| crystal | symmetry | method | result |
|---|---|---|---|
| Ti3MnCo2 | P4/mmm | r2SCAN meta-GGA | ω_p 4.06 eV; root-mean-square Fermi velocity 4.35 ×10⁵ m/s; resistivity–mean free path product (ρλ) 13.5 ×10⁻¹⁶ Ω m²; minimum plasma frequency 3.90 eV; ħω_p (max) 4.38 eV; electrical resistivity times electron mean free path (ρ·λ) for transport along the best axis 11.3 ×10⁻¹⁶ Ω m² |
| Ga4Au3PdBa2 | P-4m2 | r2SCAN meta-GGA | volume per atom 22.4 Å³/atom |
| Sn4ZnNi3Y2 | P-4m2 | r2SCAN meta-GGA | shortest Ni–Sn bond length 2.46 angstrom; shortest Zn–Sn bond length 2.61 angstrom; shortest Y–Sn bond length 3.26 angstrom |
| Mg2CuTeO6 | P1 | r2SCAN+U | principal component of the electric field gradient at the copper site -21.8 ×10²¹ V/m²; EFG asymmetry (Cu) 0.11; magnitude of the Cu quadrupole coupling constant 116 MHz; highest Cu NQR frequency 58.1 MHz; principal component of the electric field gradient at the tellurium site -7.92 ×10²¹ V/m²; EFG asymmetry (Te) 0.15 |
| In3AgPt12 | P4/mmm | r2SCAN meta-GGA | real part of the relative permittivity at 633 nm -9.1; imaginary dielectric function ε_2(633 nm) 30 |
| RuYSi2 | P2_1/m | r2SCAN meta-GGA | volume per atom 17.6 Å³/atom |
| RaSnB2O6 | R-3 | r2SCAN meta-GGA | E_form -2.58 eV atom⁻¹ |
| Bi3Pd12Mn | P4/mmm | r2SCAN meta-GGA | E_form -0.27 eV atom⁻¹ |
| In9Fe2Ba | P6/mmm | r2SCAN meta-GGA | avg. Bader charge (Ba) 1.27 e; avg. Bader charge (Fe) -0.22 e; avg. Bader charge (In) -0.09 e |
| CuTiHf | P4/nmm | r2SCAN meta-GGA | elastic constant C11 213 GPa; elastic constant C12 76.8 GPa; elastic constant C13 101 GPa; elastic constant C33 181 GPa; elastic constant C44 72.5 GPa; elastic constant C66 53.1 GPa |
| SmPdIn | P-62m | r2SCAN meta-GGA | Sm 5d electron count per atom (filled states) 2.1; centre of gravity of the occupied Sm 5d states with respect to the Fermi energy -2.19 eV; Pd 4d electron count per atom (filled states) 9.3; centre of gravity of the occupied Pd 4d states with respect to the Fermi energy -3.26 eV; In 5s electron count per atom (filled states) 1.1; centre of gravity of the occupied In 5s states with respect to the Fermi energy -5.69 eV |
| CuSr2F8 | P-1 | r2SCAN meta-GGA | elastic constant C45 -6.8 GPa; elastic constant C46 -0.2 GPa; elastic constant C56 -1.4 GPa |
| MnMo3B3 | Cmcm | r2SCAN meta-GGA | logarithmic derivative of the magnetic moment with respect to volume 3.01; bulk modulus B 283 GPa |
| Rb6ZrF12 | R-3 | HSE06 hybrid DFT | calculated bandgap 0.00 eV |
| Sn2InRh3Y3 | Amm2 | r2SCAN meta-GGA | Y 4d electron count per atom (filled states) 2.0; centre of gravity of the occupied Y 4d states with respect to the Fermi energy -2.36 eV; Rh 4d electron count per atom (filled states) 8.5; centre of gravity of the occupied Rh 4d states with respect to the Fermi energy -2.29 eV; In 5s electron count per atom (filled states) 1.1; centre of gravity of the occupied In 5s states with respect to the Fermi energy -5.92 eV |
| Sn2La6AsTe3 | C2/m | r2SCAN+rVV10 | shortest La–As bond length 3.11 angstrom; shortest La–Sn bond length 3.17 angstrom; shortest La–Te bond length 3.27 angstrom |